Computed values

Formula & Symmetry & System & measured & Method & Remark & Result \\
\hline
Y2AgF8 & C2/m & on the lattice of La2AgF8 & - & r2SCAN & - & lowest optical-branch frequency at the BZ center (negative for an imaginary mode) 67.13 1/cm \\
trigonal AsGaInSb & P3m1 & +1.5% biaxial strain in the (11-20) plane & - & BEEF-vdW & - & mean atomic volume 31.2 Å^3/atom \\
rhombohedral Ca$_{2}$O$_{5}$Zn$_{3}$ & R-3m & - & - & PBEsol & - & elastic modulus C$_{33}$ 246.6 GPa; elastic modulus C$_{44}$ 53.26 GPa; Poisson's ratio ν$_{H}$ in the Hill approximation 0.352; longitudinal sound speed in the polycrystalline material 6.396 km s⁻¹; transverse acoustic velocity v$_{T}$ in polycrystalline form 3.057 km s⁻¹; θ$_{D}$ from elastic constants 458.6 K \\
rhombohedral Al$_{3}$As$_{7}$B$_{2}$Ga$_{2}$ & R3m & - & - & PBEsol0 & - & computed energy gap 1.70 eV \\
TiW3B4 & Pmm2 & - & - & PET-OMAD-S (machine-learned potential) & without LO-TO splitting & highest optical phonon frequency at Γ 669 1/cm \\
LaSF & P4/nmm & - & - & PBEsol & - & polycrystalline shear modulus in the Voigt-Reuss-Hill approximation 47.87 GPa; VRH-averaged elastic modulus E 124.2 GPa; elastic modulus C$_{11}$ 165.3 GPa; elastic modulus C$_{12}$ 70.19 GPa; elastic modulus C$_{13}$ 75.56 GPa \\
Ge2NiCl6 & P-3 & - & - & r2SCAN+SOC & - & hole conductivity effective mass (directional harmonic mean) 2.271 m_e; largest single-site spin moment (m$_{max}$) 1.598 μB; max. abs. orbital moment on a single atom 0.084 μB \\
ilmenite-type MgGeO3 & R-3 & - & bulk modulus = 187 GPa (ilmenite structure, isothermal, pressure derivative assumed 4, static compression) & PBEsol & - & bulk modulus 178 GPa \\
rhombohedral Lu$_{2}$MgO$_{6}$Si & R-3 & - & - & BEEF-vdW & - & computed minimum direct band gap 5.131 eV \\
rhombohedral Ag$_{2}$AuCo & R3m & on the lattice of PtAuAg2 & - & HSE06 & - & computed energy gap 0.00 eV \\
tetragonal AsLaRu$_{2}$Si & I4mm & +1% biaxial strain in the (001) plane & - & MS-B86bl & - & DOS near E$_{F}$ (about ±0.2 eV) 0.411 states/eV per atom; E(ε) − E(0) 3.301 meV/atom; ⟨σ$_{∥}$⟩ (tension positive) 3.244 GPa \\
orthorhombic BeCdSe$_{2}$ & Pmn2$_{1}$ & - & - & BLYP & - & conduction-band effective mass 0.15 m_e \\